Calculated properties

## 3C-SiC, B(Si)-Al(Si) complex, 3C polytype, charge -1, spin 1/2, about Cs symmetry, nucleus: C with 4 Si at 1.88 to 1.89 Å, 2.97 Å from the atom with the most spin, mean of 2 alike
DD-PBE0 on HSE06 geometries results
isotropic ¹³C hyperfine coupling constant: 6.14 MHz
b(¹³C) (where A∥ = a + 2b): 4.40 MHz
atomic spin population (Voronoi partitioning): 0.039 electrons

## C [Fd-3m], Sn on C's site next to a vacancy of C, charge -1, spin 1/2, about C2h symmetry, nucleus: C with 4 C at 1.52 to 1.55 Å, 2.41 Å from the atom with the most spin, mean of 4 alike
r2SCAN on HSE06 geometries results
remark: in a test radical the isotropic part was over 25% off the all-electron value
isotropic ¹³C hyperfine coupling constant: 7.83 MHz
b(¹³C) (where A∥ = a + 2b): 1.76 MHz